Simulation summary

monoclinic Cd2Hg3Zn2Te7 [Cm], neutral vacant tellurium site (site 3 of 7), 42-atom supercell, elemental reference states by PBEsol -> E_f 1.86 eV
tetragonal Zr2TiAu [P4/mmm], neutral zirconium antisite on the titanium site, 32-atom supercell, elemental reference states by PET-OMat-S (machine-learned potential) -> E_f 0.09 eV